Simulation summary

NaTlBr2 [#141]
functional: r2SCAN+rVV10
mass density: 5.09 g/cm3
energy above the convex hull of competing phases: 52 meV per atom
cohesive energy: 2.94 eV/atom

LaBiFe2O6 [#44]
functional: r2SCAN+U
mass density: 7.59 g/cm3